Computed values

## Mn$_{4}$Pd$_{5}$ [I4/mmm]
PBEsol+DMFT results
remark: not the ground state
largest lasting moment of a d shell in the paramagnet: 3.883 μB
largest instantaneous moment of a d shell: 3.979 μB

## Ba2CaCu2Tl2O8 [I4/mmm], at 8 GPa
PBEsol+DMFT results
largest lasting moment of a d shell in the paramagnet: 0.109 μB
largest instantaneous moment of a d shell: 0.716 μB
mass enhancement of the quasiparticles: 1.354

## Mn$_{3}$Cu$_{2}$Zn$_{3}$ [Immm]
PBEsol+DMFT results
largest lasting moment of a d shell in the paramagnet: 3.354 μB
largest instantaneous moment of a d shell: 3.521 μB

## LaCuO3 [Pm-3m], at 4 GPa
PBEsol+DMFT results
largest lasting moment of a d shell in the paramagnet: 0.089 μB
largest instantaneous moment of a d shell: 0.941 μB
mass enhancement of the quasiparticles: 1.290

## WRh$_{2}$Al [P4/mmm]
PBEsol+DMFT results
largest lasting moment of a d shell in the paramagnet: 0.043 μB
largest instantaneous moment of a d shell: 1.195 μB
mass enhancement of the quasiparticles: 1.053

## SrRh$_{4}$P$_{3}$ [P4/mmm], +2.4% shear strain between [110] and [001]
PBEsol+DMFT results
largest lasting moment of a d shell in the paramagnet: 0.000 μB
largest instantaneous moment of a d shell: 1.198 μB
mass enhancement of the quasiparticles: 1.059

## Ni$_{2}$CuSe$_{6}$ [C2/m]
PBEsol+DMFT results
largest lasting moment of a d shell in the paramagnet: 0.068 μB
largest instantaneous moment of a d shell: 1.076 μB
mass enhancement of the quasiparticles: 1.077

## copper(II) bromide (CuBr$_{2}$) [Pa$\bar{3}$]
PBEsol+DMFT results
largest lasting moment of a d shell in the paramagnet: 0.017 μB
largest instantaneous moment of a d shell: 0.254 μB
mass enhancement of the quasiparticles: 1.001

## tetragonal bismuth ferrite, +3% uniaxial strain along [100], other dimensions held
PBEsol+DMFT results
largest lasting moment of a d shell in the paramagnet: 4.676 μB
largest instantaneous moment of a d shell: 4.706 μB

## HfZr$_{2}$Ni$_{4}$Ge$_{4}$ [Immm], +1% uniaxial strain along [100], other dimensions held
PBEsol+DMFT results
largest lasting moment of a d shell in the paramagnet: 0.063 μB
largest instantaneous moment of a d shell: 1.002 μB
mass enhancement of the quasiparticles: 1.203

## WPd [P4/nmm]
PBEsol+DMFT results
largest lasting moment of a d shell in the paramagnet: 0.035 μB
largest instantaneous moment of a d shell: 0.799 μB
mass enhancement of the quasiparticles: 1.018

## Fe3Co3Mn2 [Fmmm]
PBEsol+DMFT results
largest lasting moment of a d shell in the paramagnet: 1.430 μB
largest instantaneous moment of a d shell: 2.466 μB
mass enhancement of the quasiparticles: 2.390

## copper(II) tantalate (CuTa$_{2}$O$_{6}$) [P4$_{2}$/mnm]
PBEsol+DMFT results
largest lasting moment of a d shell in the paramagnet: 0.914 μB
largest instantaneous moment of a d shell: 0.969 μB

## V$_{2}$W$_{4}$C$_{3}$N$_{3}$ [P3m1]
PBEsol+DMFT results
largest lasting moment of a d shell in the paramagnet: 0.148 μB
largest instantaneous moment of a d shell: 1.756 μB
mass enhancement of the quasiparticles: 1.099

## molybdenum (Mo) [Im$\bar{3}$m]
PBEsol+DMFT results
largest lasting moment of a d shell in the paramagnet: 0.043 μB
largest instantaneous moment of a d shell: 1.750 μB
mass enhancement of the quasiparticles: 1.100

## CdLa$_{2}$MnO$_{6}$ [R3], R3 order with 57% unlike pairs
PBEsol+DMFT results
largest lasting moment of a d shell in the paramagnet: 2.972 μB
largest instantaneous moment of a d shell: 3.171 μB

## TiVS3Se [Pm]
PBEsol+DMFT results
largest lasting moment of a d shell in the paramagnet: 0.727 μB
largest instantaneous moment of a d shell: 1.888 μB
mass enhancement of the quasiparticles: 1.551

## HfTiNbSn [P4mm], -1.6% biaxial strain in the (001) plane
PBEsol+DMFT results
largest lasting moment of a d shell in the paramagnet: 0.119 μB
largest instantaneous moment of a d shell: 1.723 μB
mass enhancement of the quasiparticles: 1.101

## CrPt$_{3}$ [I4/mmm], on the lattice of CrAu3
PBEsol+DMFT results
largest lasting moment of a d shell in the paramagnet: 4.016 μB
largest instantaneous moment of a d shell: 4.161 μB

## Nb$_{3}$Pt$_{5}$ [P4/mmm]
PBEsol+DMFT results
largest lasting moment of a d shell in the paramagnet: 0.147 μB
largest instantaneous moment of a d shell: 1.720 μB
mass enhancement of the quasiparticles: 1.064

## MnCo$_{2}$Al$_{3}$ [P4/mmm]
PBEsol+DMFT results
largest lasting moment of a d shell in the paramagnet: 1.983 μB
largest instantaneous moment of a d shell: 2.579 μB

## CuTiF6 [P-31c]
PBEsol+DMFT results
largest lasting moment of a d shell in the paramagnet: 0.956 μB
largest instantaneous moment of a d shell: 0.983 μB

## NbCo8 [I4/mmm]
PBEsol+DMFT results
largest lasting moment of a d shell in the paramagnet: 0.617 μB
largest instantaneous moment of a d shell: 1.738 μB
mass enhancement of the quasiparticles: 2.016

## Fe$_{3}$Mn [P2/m]
PBEsol+DMFT results
largest lasting moment of a d shell in the paramagnet: 1.832 μB
largest instantaneous moment of a d shell: 2.628 μB

## MnNi$_{3}$Al$_{2}$ [P$\bar{3}$m1]
PBEsol+DMFT results
largest lasting moment of a d shell in the paramagnet: 3.463 μB
largest instantaneous moment of a d shell: 3.632 μB

## Sc$_{5}$Co$_{4}$Ge [P4/mmm]
PBEsol+DMFT results
largest lasting moment of a d shell in the paramagnet: 0.347 μB
largest instantaneous moment of a d shell: 1.449 μB
mass enhancement of the quasiparticles: 1.556

## NiPdSn$_{8}$ [C222]
PBEsol+DMFT results
largest lasting moment of a d shell in the paramagnet: 0.045 μB
largest instantaneous moment of a d shell: 0.959 μB
mass enhancement of the quasiparticles: 1.041

## Hf$_{2}$V$_{2}$SSe$_{7}$ [P3m1]
PBEsol+DMFT results
largest lasting moment of a d shell in the paramagnet: 0.713 μB
largest instantaneous moment of a d shell: 1.901 μB
mass enhancement of the quasiparticles: 1.722

## V$_{2}$GaC [R$\bar{3}$m]
PBEsol+DMFT results
largest lasting moment of a d shell in the paramagnet: 0.157 μB
largest instantaneous moment of a d shell: 1.801 μB
mass enhancement of the quasiparticles: 1.226

## Hf$_{2}$CrMn$_{3}$ [R$\bar{3}$m], +2.4% biaxial strain in the (10-10) plane, other dimensions held
PBEsol+DMFT results
largest lasting moment of a d shell in the paramagnet: 0.892 μB
largest instantaneous moment of a d shell: 2.245 μB
mass enhancement of the quasiparticles: 1.834

## CoAg [P4/nmm], on the lattice of CoPt
PBEsol+DMFT results
largest lasting moment of a d shell in the paramagnet: 0.985 μB
largest instantaneous moment of a d shell: 1.645 μB
mass enhancement of the quasiparticles: 3.013

## MnRhCoSi [F$\bar{4}$3m], -1% biaxial strain in the (001) plane
PBEsol+DMFT results
largest lasting moment of a d shell in the paramagnet: 3.564 μB
largest instantaneous moment of a d shell: 3.717 μB